When CrV2MoN4 (P3m1, trigonal) (P3m1 order with 4% unlike pairs) is calculated with DFT (r2SCAN), the mass density is 7.222 g/cm³, the average nearest-neighbour interatomic distance is 2.059 Å, the unit-cell edge length a is 2.755 Å and the lattice parameter c is 21.41 Å. When ZrMo3 (Fm-3m, cubic) is calculated with DFT (r2SCAN), the mass density is 9.348 g/cm³, the average nearest-neighbour interatomic distance is 2.796 Å, the unit-cell edge length a is 6.458 Å and the average distance from the Zr site to its 8 nearest neighbors is 2.796 Å.